{"compound": "bare W(110) surface relative to amorphous SiO2 with 4.1 OH nm⁻²", "system": "initial uptake of HfCl4 after the inhibitor N,N-dimethylaniline (100 Pa; a full layer wherever it stays), precursor at 10 Pa", "method": "transition-state theory on rev-vdW-DF2//r2SCAN+rVV10 (no better than guessing on published processes)", "remark": "this method missed its lab check on sticking probabilities; first steps on ideal surfaces, not a film's selectivity; one patch of a glass that a learned potential made; the limits are for a further step that takes 1 s or no time; the slab has a lower form; this approach missed its lab check on selectivity; uptake on W(110) may be too low", "lower bound on the orders of magnitude by which uptake is faster on W(110) than on SiO2 at 150 °C": -10.2, "lower bound on the orders of magnitude by which uptake is faster on W(110) than on SiO2 at 250 °C": -11.3, "lower bound on the orders of magnitude by which uptake is faster on W(110) than on SiO2 at 350 °C": -11.7, "upper end of the range of log10(rate on W(110) / rate on SiO2) for uptake at 150 °C": 0.0, "upper end of the range of log10(rate on W(110) / rate on SiO2) for uptake at 250 °C": 0.3, "upper end of the range of log10(rate on W(110) / rate on SiO2) for uptake at 350 °C": 0.4}